First-principles data

When Sc-site Zr in As<sub>2</sub>Ni<sub>4</sub>Sc in P4<sub>2</sub>/mnm, no. 136 (1 out of 4) is calculated with r2SCAN+rVV10, the substitutional energy is 0.2 eV.
We ran hybrid DFT (HSE06) on Mg-site Si in wolframite-type MgMoO<sub>4</sub> (25% Si doping) and found that its lattice parameter a is 4.566 Å, its unit-cell edge length b is 5.621 Å, its c is 4.878 Å, its doped-site bond distance d<sub>avg</sub>, averaged over the 6 nearest neighbours is 1.863 Å and its change in average atomic volume is -3.849 %.
We ran r2SCAN+D3(BJ) on a sheet of MoS<sub>6</sub>V<sub>2</sub> in C2/m, no. 12 (layer count 2) and found that its nearest-neighbor distance averaged over all atoms is 2.308 Å, its height difference Δz between the highest and lowest atoms is 9.128 Å and its average spacing between neighboring layers is 5.981 Å.
We ran vdW-DF-C09 on AuInPd<sub>4</sub> in C2/m, no. 12 (remark: doubtful: it includes the strain energy of another functional's geometry) and found that its ΔH<sub>f</sub> is -0.3 eV/atom.